Calculated properties

## LaGdCo6B4 (P6/mmm)
HSE06 results
remark: doubtful
mixing energy relative to GdCo3B2 and LaCo3B2 in the P6/mmm structure: -38.96 meV atom⁻¹